DFT results

band alignment in DD-RSH-CAM (as a correction to r2SCAN) predicts that the (110) surface plane of magnesium germanium arsenide [No. 122] (against: GaAs) has a conduction band discontinuity ΔEc relative to GaAs calculated with DD-RSH-CAM of 0.04 eV, a VBO relative to GaAs (DD-RSH-CAM, positive for a deeper VBM) of 0.13 eV and a min(Φe, Φh) for injection from GaAs (DD-RSH-CAM) of 0.04 eV.